## monoclinic hafnia, C atom occupying an O lattice site, on the O site with 3 Hf neighbours at a mean 2.08 Å, net spin 1 μB at charge +5 and 0 μB at charge +4
DD-r2SCAN results
remark: it has rearranged away from the named sites; one charge is never the lowest (negative U); other motions may carry the capture; one vibration describes it poorly; from an extrapolated curve; such barriers missed their lab check, and real ones can be far lower
Marcus barrier for electron capture in charge state +5: 0.30 eV

## diamond cubic Si (Fd-3m), Sb on Si's site next to interstitial Cl, net spin 1 μB at charge +1 and 0 μB at charge 0, in a metastable form at charge +1
HISS results
remark: it has rearranged away from the named sites; one charge is never the lowest (negative U); the pair isn't bound at some charges; other motions may carry the capture; one vibration describes it poorly; such barriers missed their lab check, and real ones can be far lower
Marcus barrier for electron capture in charge state +1: 0.45 eV

## beta-gallium(III) oxide, Ga monovacancy, on the Ga site with 4 O neighbours at a mean 1.84 Å, net spin 1 μB at charge -2 and 0 μB at charge -3, in a metastable form at charge -3
HISS results
remark: one charge is never the lowest (negative U); an unsure charge correction; the host also self-traps holes; such barriers missed their lab check, and real ones can be far lower
ΔE_b for h⁺ capture (Marcus), initial charge state -3: 0.47 eV

## α-quartz silica (P3_221, trigonal), Ir in an interstitial position, net spin 2 μB at charge +1 and 1 μB at charge 0, in a metastable form at charge +1
DD-r2SCAN results
remark: the carrier changes its orbital on the way; such barriers missed their lab check, and real ones can be far lower
Marcus barrier for electron capture in charge state +1: 0.71 eV
ΔE_b for h⁺ capture (Marcus), initial charge state 0: 2.08 eV

## 4H-SiC (P63mc), interstitial B, net spin 1 μB at charge +2 and 0 μB at charge +1
HISS results
remark: other motions may carry the capture; such barriers missed their lab check, and real ones can be far lower
Marcus barrier for electron capture in charge state +2: 0.64 eV